Calculated properties

zirconium disilicide (space group Cmcm, No. 63), interstitial B (Bᵢ) diffusion, equilibrium site B in place of an ejected Si, saddle of highest energy on the (010) in-plane path, B with 2 nearest Si and 1 nearest Zr, host Si moved off lattice sites by r2SCAN meta-GGA => shortest B-Si distance 1.85 Å, shortest B-Zr distance 2.35 Å, distance of B from the nearest ideal Si site (a vacated one) 1.09 Å, length of B's hop 2.32 Å